First-principles data

- wurtzite MgTe [P63mc], neutral Te vacancy, 36-atom cell: DFT-HSE06 calculated largest gap near EF 1.989 eV, calculated HOMO-LUMO energy gap ΔEHL 1.989 eV [measured: undoped MgTe (β, wurtzite, P63mc): band gap = 3.49 eV (direct)]
- Al5P4As [Cm]: DFT-r2SCAN calculated largest gap near EF 1.758 eV, calculated HOMO-LUMO energy gap ΔEHL 1.758 eV
- Zn4SeS3 [P-43m], Se_S⁰ defect, 32-atom cell: DFT (LDA) calculated largest gap near EF 1.563 eV, calculated HOMO-LUMO energy gap ΔEHL 1.563 eV
- HfZrTiGeO8 [I-4]: DFT-HSE06 calculated largest gap near EF 4.844 eV, calculated HOMO-LUMO energy gap ΔEHL 4.844 eV